Calculated properties

PET-OMAD-S (machine-learned potential) predicts that Ru3Cu [Pmmm] has an incompressibility of 276 GPa.
DFT-PBEsol predicts that ordered YNiGe0.5Si0.5 [P-6m2] has an incompressibility of 103 GPa.
DFT-PBEsol predicts that K2CdSnBr6 [R3] has an incompressibility of 24 GPa.
MACE-MPA-0 (machine-learned potential) gives MgLaPd2 [R-3m] an incompressibility of 69 GPa.
DFT (r2SCAN) predicts that Hf2N2O [I4/mmm] has an incompressibility of 173 GPa.
MACE-MPA-0 (machine-learned potential) gives Ag2Co5 [I4/mmm] an incompressibility of 131 GPa.
DFT-PBEsol predicts that Mo2Al [P-3m1] has an incompressibility of 218 GPa.
HISS+SOC predicts that AgAuZnSiSe4 [I-4] has an incompressibility of 64 GPa.
DFT-PBEsol predicts that ordered Ta0.5Nb0.5W2Mo [P-4m2] has an incompressibility of 281 GPa.
DFT-PBEsol predicts that WTa2Ru5 [Fmm2] has an incompressibility of 292 GPa.
PET-MAD-S 1.6 (machine-learned potential) gives ordered Mg0.5Cd0.5In2O4 [F-43m] an incompressibility of 146 GPa.
hybrid DFT (HSE06) predicts that TaTi2W3 [Amm2] has an incompressibility of 221 GPa.